Computed values

Formula & System & Method & Remark & Enthalpy at 298 K relative to the separated reactants [kJ/mol] \\
\hline
ligand-exchange intermediate for In(CH3)3(g) + AlI3(g) → In(CH3)2I(g) + Al(CH3)I2(g) & singlet, with both the old and the new bonds, off the path & PBE0-D3(BJ)//ωB97X-D3(BJ) & not checked against measurements & -125.4 \\
the reactant complex of the gas-phase ligand exchange Rh(CH2CHCHCH2)Cp + AlH3 → RhH(CH2CHCHCH2) + AlH2Cp & singlet & PW6B95-D3(BJ)//ωB97X-D3(BJ) & not checked against measurements & -95.3 \\
reactant complex of the gas-phase oxidative addition Rh(acac) + HI → RhH(acac)I & triplet; acac: acetylacetonate & r²SCAN-D4//ωB97X-D3(BJ) & not checked against measurements; a ground state's spin is unsure & -89.5 \\
NbClF4···Al(CH3)2F product complex formed by gas-phase ligand exchange between NbF5 and Al(CH3)2Cl & singlet & r²SCAN-D4//ωB97X-D3(BJ) & not checked against measurements & -133.7 \\
reactant complex of the gas-phase abstraction Ir(acac)(CO)2 + Cl → Ir(CH3C(O)CHC(CH2)O)(CO)2 + HCl & doublet; acac: acetylacetonate & r²SCAN-D4//ωB97X-D3(BJ) & not checked against measurements & -170.8 \\
the product complex of the gas-phase ligand exchange TiCl4 + AlH(CH3)2 → TiHCl3 + Al(CH3)2Cl & singlet & PW6B95-D3(BJ)//ωB97X-D3(BJ) & not checked against measurements & -83.6 \\
the reactant complex of the gas-phase reaction WF6 + Si(NH2)(OSiH3)3 → W(NHSi(OSiH3)3)F5 + HF & singlet; second reactant: a molecular model of an amino group on oxide; surface modeled: silicon oxynitride & r²SCAN-D4//ωB97X-D3(BJ) & not checked against measurements & -35.4 \\
reactant complex of the gas-phase abstraction Mo(PhEt)2 + H → Mo(cyclo[C(CHCH3)CHCHCHCHCH])(PhEt) + H2 & doublet; PhEt: ethylbenzene & r²SCAN-D4//ωB97X-D3(BJ) & not checked against measurements & -6.8 \\
CoCl···SiH3Cl product complex formed by gas-phase abstraction from CoCl2 by SiH3 & triplet & r²SCAN-D4//ωB97X-D3(BJ) & not checked against measurements & -180.3 \\
the reactant complex of the gas-phase reaction Si(OCH3)3(CH2CH2CH3) + Si(CH3)(OSiH3)3 → Si(CH3)(OCH3)2(CH2CH2CH3) + Si(OCH3)(OSiH3)3 & singlet; second reactant: a molecular model of a methyl; surface modeled: a low-k organosilicate & PBE0-D3(BJ)//ωB97X-D3(BJ) & not checked against measurements & -29.2 \\
reactant complex of the gas-phase reaction HfCpCl3 + SiCl(OSiH3)3 → HfCl4 + Si(OSiH3)3(cyclo[CHCHCHCHCH]) & singlet; second reactant: a molecular model of a chloride; surface modeled: silica & PW6B95-D3(BJ)//ωB97X-D3(BJ) & not checked against measurements & -35.8 \\
the reactant complex of the gas-phase insertion CuCl + SiH2 → Cu(SiH2Cl) & singlet & PBE0-D3(BJ)//ωB97X-D3(BJ) & not checked against measurements & -197.7 \\
post-reaction complex in the gas-phase reaction of Si(OCH3)3(CH2CH2CH3) with Si(O)(OSiH3)3 to give Si(OCH3)3(CH2CH2CH2) and Si(OH)(OSiH3)3 & doublet; second reactant: a molecular model of a non-bridging oxygen, which is an Si-O radical; surface modeled: silica & PW6B95-D3(BJ)//ωB97X-D3(BJ) & not checked against measurements & -134.3 \\
exit-channel complex of the gas-phase RhCl3 + H → RhCl2 + HCl abstraction & doublet & PBE0-D3(BJ)//ωB97X-D3(BJ) & not checked against measurements; a ground state's spin is unsure & -246.4 \\
product complex of the gas-phase silylation NiCp2 + SiH4 → Ni(SiH3)Cp + CpH & triplet & PW6B95-D3(BJ)//ωB97X-D3(BJ) & not checked against measurements & 114.4 \\
product complex of the gas-phase protolysis Mo(CH2CHCH2)Cp(CO)2 + HCl → Mo(CH2CHCH2)Cl(CO)2 + CpH & singlet & PBE0-D3(BJ)//ωB97X-D3(BJ) & not checked against measurements & 26.8 \\